First-principles data

At the RPBE level, N migration along the Σ5 (210)[001] symmetric tilt grain boundary in fcc Ir (remark: the same calculation in r2SCAN missed its lab check) shows an energy barrier for interstitial nitrogen migration parallel to [001] of 0.53 eV and an energy barrier for interstitial nitrogen migration parallel to [1-20] of 1.12 eV.

At the r²SCAN level, Hf on In's site near the interface of amorphous HfO2 on amorphous In3GaZn2O8 (6.6 Å into the amorphous In3GaZn2O8 from interface 1, at a site bonded to 6 O) (remark: one site in one model; shallow levels aren't counted) shows a Fermi-level-independent charge state in the band gap of amorphous In3GaZn2O8 of 1 e.

At the HSE06 on r2SCAN geometries level, a Zn atom (bonded to 4 O; 3.98 Å from the defect) at an O vacancy holding two H (charge +2; as one H on metal and a hydroxyl; the missing O was bonded to 2 In and 1 Zn; nearest metals Zn at 1.9 Å, In at 2.0 Å, In at 2.0 Å, In at 3.2 Å and Zn at 3.9 Å) in amorphous indium zinc oxide with an atomic In:Zn ratio of 1:2 (remark: such values missed their lab check; a learned potential made the glass) shows a ⁶⁷Zn quadrupolar coupling constant C_Q of -18.3 MHz.

At the r2SCAN+rVV10 level, the Re_Ge defect in Ge4Se3S (P-1, #2) (ordered alloy, Wyckoff 2i, site coordination 1 S + 2 Se, d_avg = 2.53 Å) shows a Bader charge on Re for defect charge state q = +1 of 0.77 e, a Bader charge on Re for defect charge state q = 0 of 0.62 e and a Bader charge on Re for defect charge state q = -1 of 0.46 e.

According to PBEsol on r2SCAN geometries, dissolved Co in NbSi2 (P6222) (rich limits set by the pure elements or spontaneous vacancies, ignoring other compounds) (remark: the same calculation in r2SCAN missed its lab check) has an activation energy for Si-vacancy-mediated diffusion at equilibrium under Nb-rich conditions, referenced to the most stable site of 2.37 eV and an equilibrium activation energy for diffusion by the Si vacancy mechanism, relative to its most stable site (Si-rich limit) of 4.90 eV.

At the r²SCAN level, In2O3 (Ia-3) with Ce on 6.25% of the In sites (1.9×10²¹ cm⁻³) (periodic array of neutral dopants, site beside 6 O, at the undoped r2SCAN lattice, site symmetry 2, no spin-orbit coupling) (remark: not checked against measurements; another form is close in energy, and other methods may prefer it; dopant states pin the Fermi level, so the carrier count is an estimate) shows a mean energy of the second-lowest majority-spin Ce f level in the conduction band (above the valence band edge) of 4.22 eV, a bottom of the second-lowest majority-spin Ce f level in the conduction band (above the valence band edge) of 3.91 eV, a top of the second-lowest majority-spin Ce f level in the conduction band (above the valence band edge) of 4.64 eV, a filling of the second-lowest majority-spin Ce f level in the conduction band of 0.0 % and a share on Ce of the second-lowest majority-spin Ce f level in the conduction band of 89 %.

At the PBEsol on HSE06 geometries level, the Vac_O-Vac_O associate in theta-alumina (charge -1, spin 1/2, on the O site with 3 Al at a mean 1.83 Å and the O site with 3 Al at a mean 1.79 Å, about C1 symmetry, nucleus: Al with 3 O at 1.79 to 1.84 Å, 3.15 Å from the atom with the most spin) shows a ²⁷Al quadrupolar coupling constant of 11.3 MHz and a net unpaired spin inside the atomic Voronoi polyhedron of 0.115 electrons.

At the LAK on r2SCAN geometries level, an O atom (neighbours Zn at 1.92 Å (which has 3 O), Zn at 2.01 Å (4 O), Zn at 2.05 Å (4 O), Zn at 2.07 Å (6 O); 2.24 Å from the defect) at an O vacancy with one H 3.2 Å away (charge -1; as H on metal; the missing O was bonded to 4 Zn; the metals nearest to the vacant site are Zn at 1.5 Å, Zn at 1.6 Å, Zn at 2.0 Å, Zn at 2.7 Å and Zn at 3.2 Å) in amorphous In-Zn oxide (In:Zn = 1:3) (remark: such values missed their lab check; a learned potential made the glass; it may ionize in a larger cell; metals trap two of the electrons, and in HSE06 such forms are almost never as stable as charge +1) shows a ¹⁷O quadrupole coupling constant (C_Q) of -2.71 MHz and an EFG asymmetry parameter η of 0.75.

According to rev-vdW-DF2, the reaction Ru(dmbd)(CO)3* → Ru(CH3C(CH2)C(CH2)CH2)(CO)3* + H* on Ru(10-15) precovered with 1.2 dmbd per nm² (1.69 nm² cell, dmbd: 2,3-dimethylbutadiene) (remark: this method missed its lab check on clean surfaces' barriers; the clean surface was searched harder than the layer; it binds differently on the clean surface) has a ΔETS relative to the clean surface (gas-phase reference for both) of 0.96 eV.

At the HSE06 + one-dimensional multiphonon theory level, Al on Zn's site next to Li on Zn's site in InGaZnO4 (P2/m) (with its cations ordered, net spin 1 μB at charge +1 and 0 μB at charge 0) (remark: other routes probably dominate; such values missed their lab check badly, and real capture can be far faster) shows a σn (direct multiphonon, 300 K, q = +1) of 1.4e-20 cm², a σn (direct multiphonon, 150 K, q = +1) of 1.1e-21 cm², a σn (direct multiphonon, 450 K, q = +1) of 1.2e-19 cm², an electron capture coefficient Cn at 300 K by direct multiphonon capture, initial charge state +1 of 3.3e-13 cm³/s and a thermal activation energy of σn near 300 K, electron capture at q = +1 of 0.13 eV.

According to DD-r2SCAN + one-dimensional multiphonon theory with HSE06 coupling, the Cr_Ti defect in rutile titanium dioxide (P4_2/mnm, #136) (N↑ − N↓ equivalent to 0 μB at q = +2 and 1 μB at q = +1) (remark: a lower electronic state was found; depends on the cell's size; from an extrapolated curve; other routes probably dominate; such values missed their lab check badly, and real capture can be far faster) has a σn (direct multiphonon, 300 K, q = +2) of 9.1e-24 cm².

At the harmonic transition-state theory on RPBE//rev-vdW-DF2 level, SiH4* dissociation into SiH3* and H* on the Si-terminated (112) surface of tetragonal MoSi2 with 4.8 preadsorbed Cl atoms per nm² (supercell area of 1.24 nm²) (remark: the saddle has no imaginary mode on a rigid slab; any barrier to entering the layer is left out) shows a log10 γ (reaction probability per gas-phase collision with the surface, no blocking by the layer, 300 °C) of -11.4.

According to HSE06, Hf on La's site next to interstitial H in hexagonal La2O3 (P-3m1) (charge -1, spin 1/2, about Cs symmetry, nucleus: La with 7 O at 2.36 to 2.84 Å, 3.86 Å from the atom with the most spin) (remark: hardly checked against measurements for such a metal; a lower, rearranged state exists; the cell is far too small for this state; the orbital term is left out, and may be large; the isotropic part lacks core polarization) has an isotropic hyperfine constant a_iso of ¹³⁹La of -8.35 MHz and an anisotropic ¹³⁹La hyperfine coupling constant b (A∥ = a + 2b) of 4.54 MHz.

At the r2SCAN molecular dynamics level, one impact of a neutral 50 eV Ar atom on Si(100)-(2×1), with one F on each dimer atom (incident at 55° from the normal, on a line that passes 1.84 Å from F 1.5 Å above the top and 1.23 Å from F 1.5 Å above the top, slab at 0 K, depths below the host's highest atom, negative above it) (remark: one trajectory, not a mean) shows a kinetic energy of the substrate at t = 421.3 fs of 10.17 eV, a kinetic energy of the substrate at t = 463.3 fs of 9.68 eV and a kinetic energy of the substrate at t = 505.3 fs of 9.58 eV.

According to DD-PBE0 on HSE06 geometries, the Mg_Zr-Cl_O associate in m-zirconia (charge -2, spin 1/2, on the O site with 3 Zr at a mean 2.09 Å, about C1 symmetry, nucleus: Zr with 7 O at 2.07 to 2.27 Å, 3.18 Å from the atom with the most spin) (remark: hardly checked against measurements for such a metal; much of the isotropic part may be the PAW potential's error; the isotropic part is numerically unsure by about 3 MHz; the orbital term is left out, and may be large; the isotropic part lacks core polarization) has an isotropic ⁹¹Zr HFCC of 35.1 MHz.

At the HSE06 level, Hf0.5Zr0.5O2 in the polar orthorhombic Pca2_1 structure with Gd replacing 6.25% and Ti replacing 3.12% of the cations, charge-balanced by vacancies on 1.56% of the O sites (cell and ions relaxed to zero stress, single Zr15Hf14Gd2TiO63 SQS cell, single-domain state, 1 along the long axis, 3 along P measured from the fluorite phase) (remark: not checked against measurements; uncertain, as one strain is very soft; functionals disagree widely) shows a piezo coefficient d33 of -3.3 pm/V.